When α-NaHg is calculated with r2SCAN+D4, the computed band gap is 0.00 eV.

When Hf5SSe8Te (space group Cm, no. 8) is calculated with PET-MAD-S 1.6+D3(BJ) (machine-learned potential), the shear modulus (Hill average) is 20.43 GPa, the Young's modulus (Hill average) is 50.14 GPa and the Poisson's ratio (Hill average) is 0.227.

When the (100) facet of Ba5SSe4 (space group Immm, no. 71) (6.9 Å film) is calculated with PBEsol+D3(BJ), the electron affinity is 2.54 eV.

When the (100) facet of WAlO4 (space group Cmmm, no. 65) (6.3 Å film) is calculated with HSE06 hybrid DFT (remark: doubtful: the k-mesh, or the interpolation on it, may be too coarse), the work function is 7.29 eV.

When Au2Cu4Sn3Bi3 (space group P3m1, no. 156) is calculated with HSE12s, the density of states within about 0.4 eV of the Fermi level is 0.372 states/eV per atom.

When Pt_Cd in stannite-type Cu2CdSnTe4 (1 in 4) is calculated with optB88-vdW, the computed gap between filled and empty levels is 0.000 eV.

We ran r2SCAN meta-GGA on TiTa2Se4 (space group C2/m) and found that its energy of formation is -1.03 eV/atom.

We ran r2SCAN meta-GGA on V_Sn^{0} in Mn2AgSnSe4 (space group I-42m, no. 121) (32-atom cell) and found that its density of states within about 0.4 eV of the Fermi level is 0.061 states/eV per atom, its net spin moment of the cell is 0.000 μB and its largest spin moment on one atom is 4.228 μB.

When Eu substituting for La (site 1 of 2) in La2W2O9 (space group P-1) (1 in 4) is calculated with HSE06 hybrid DFT, the computed gap between filled and empty levels is 2.326 eV, the net spin moment of the cell is 6 μB and the largest spin moment on one atom is 5.905 μB.

When Ba4Pt8AsP3 (space group C222, no. 21) is calculated with r2SCAN meta-GGA, the computed band gap is 0.00 eV.

We ran r2SCAN meta-GGA on a (111) thin film of tantalum dihydride (about 10 Å thick, with O for the outermost H) and found that its density of states within about 0.2 eV of the Fermi level is 0.425 states/eV per atom.

When Mo2Cr (space group P-3m1) is calculated with HSE06 hybrid DFT (remark: doubtful: it includes the strain energy of another functional's geometry), the energy of formation is 0.47 eV/atom.

We ran HSE06 hybrid DFT on the (110) surface of YTaO4 (space group Pmn21) (9.7 Å film) (remark: doubtful: the cells may differ in a second way, such as a distortion that only some of them made, so their differences needn't come from the stated change) and found that its ionization energy is 6.67 eV.

When ZrTi2AgN (space group P4/mmm) is calculated with HSE06 hybrid DFT, the density of states within about 0.4 eV of the Fermi level is 0.514 states/eV per atom.

We ran DFT-LDA on B_i^{0} in TiRuO3 (space group R-3, no. 148) (40-atom cell) (remark: doubtful: a missing or small moment may come from starting with too little spin, or none) and found that its net spin moment of the cell is 0.001 μB and its largest spin moment on one atom is 0.000 μB.

When CoNi5 (space group P4/mmm) is calculated with MS-B86bl, the density of states within about 0.2 eV of the Fermi level is 1.045 states/eV per atom, the spin polarisation near the Fermi level is -70.59 % and the largest spin moment on one atom is 1.847 μB.

We ran r2SCAN meta-GGA on Sb_Al (site 1 of 3) in TiAl2 (space group Cmmm, no. 65) (1 in 24) and found that its lattice constant a is 3.933 Å, its lattice constant b is 12.17 Å, its lattice constant c is 3.997 Å, its mean distance from the doped site to its 12 nearest neighbours is 2.872 Å and its change in volume per atom is 1.425 %.

We ran TPSS on InAg6Al (space group P4/mmm, no. 123) and found that its reflectance at 589 nm is 78.38 %, its extinction coefficient at 589 nm is 3.962, its refractive index at 193 nm is 1.043 and its extinction coefficient at 193 nm is 1.485.

We ran GGA-PBEsol on Ti3Ta2Ru4Co (space group P4mm, no. 99) and found that its volume is 14.4 Å³/atom.

We ran SCAN+rVV10 on V_P^{0} (next to 1 Al and 3 In) in In2AlP3 (space group C222, no. 21) (24-atom cell) (remark: doubtful: the moment doesn't fit the electron count, so bands are partly filled on this k-mesh) and found that its net spin moment of the cell is 0.778 μB and its largest spin moment on one atom is 0.092 μB.

When W_Ca in cubic inverse perovskite Ca3GeO (1 in 24) is calculated with DFT-LDA, the net spin moment of the cell is 2.058 μB.

When a sheet of SnPtS3Se (space group Cm) (1 layer) is calculated with HISS+SOC, the computed smallest direct gap is 2.751 eV.

We ran optB88-vdW on the (010) facet of anticotunnite lithium oxide (7.7 Å film) and found that its surface energy is 1.03 J/m2.

When Cu_Si in Fe5Si3 (space group P63/mcm, no. 193) (1 in 12) is calculated with HSE06 hybrid DFT, the density of states within about 0.4 eV of the Fermi level is 0.237 states/eV per atom, the spin polarisation near the Fermi level is -31.61 %, the net spin moment of the cell is 47.83 μB and the largest spin moment on one atom is 3.137 μB.